crystal & space group & functional & remark & result \\
\hline
tetragonal ordered Sc0.5Al0.5YN2 & I-4 & DFT-r2SCAN & - & directionally averaged hole effective mass (harmonic mean) 1.362 m_e \\
monoclinic Li2MgThTe4 & P2/m & DFT-r2SCAN & doubtful & directionally averaged hole effective mass (harmonic mean) 0.601 m_e \\
Sr5S4Se & C2/m & DFT-r2SCAN & - & directionally averaged hole effective mass (harmonic mean) 0.556 m_e; G_VRH 33.92 GPa; Young's modulus E in the Hill approximation 83.18 GPa; polycrystalline Poisson's ratio ν (Hill average) 0.226; longitudinal wave speed c_L in a polycrystal 5.024 km/s; polycrystalline transverse sound velocity 2.989 km/s \\
trigonal Mg2Ga2S3Te2 & P-3m1 & rev-vdW-DF2 & - & directionally averaged hole effective mass (harmonic mean) 0.254 m_e; G_VRH 21.61 GPa; Young's modulus E in the Hill approximation 53.93 GPa; elastic modulus C11 87.44 GPa; elastic modulus C12 30.02 GPa \\
hexagonal LiBeAs & P63mc & DFT-r2SCAN & - & directionally averaged hole effective mass (harmonic mean) 0.234 m_e \\
orthorhombic Ba4BiCl5 & Immm & DFT-r2SCAN & - & directionally averaged hole effective mass (harmonic mean) 0.604 m_e \\
monoclinic NaIn2GaCl4 & P2/m & DFT-r2SCAN & - & directionally averaged hole effective mass (harmonic mean) 0.350 m_e \\
Cu2ZnBr4 & P-42m & DFT-r2SCAN & - & directionally averaged hole effective mass (harmonic mean) 1.213 m_e \\
tetragonal KNa2PO4 & I-42m & DFT-PBEsol & doubtful & directionally averaged hole effective mass (harmonic mean) 4.291 m_e \\
trigonal CsLiSnF6 & P312 & DFT-PBEsol & doubtful & directionally averaged hole effective mass (harmonic mean) 3.099 m_e \\
triclinic Sn4S7O & P1 & MS1 & - & directionally averaged hole effective mass (harmonic mean) 0.899 m_e \\
trigonal SrZn2P2 & P-3m1 & PBEsol+D3(BJ) & - & directionally averaged hole effective mass (harmonic mean) 0.211 m_e \\